First-principles data

Calculations on ZnBe₃Se₄ in P4̄3m with PBEsol yield a volume of 18.2 Å³/atom.
With PBEsol+D3, we obtain for CsGeO₆I in P312 a volume of 16.8 Å³/atom.